Computed values

| formula | case | theory | remark | nuclear quadrupole coupling constant C_Q of ⁷¹Ga [MHz] |
|---|---|---|---|---|
| amorphous InGaZnO4 with a low mass density of 5.53 g cm⁻³ | Ga atom (bonded to 4 O at 1.82 to 1.85 Å), no defects, quench #7 | HSE06 on r²SCAN geometries | such values missed their lab check; a learned potential made the glass | -7.4 |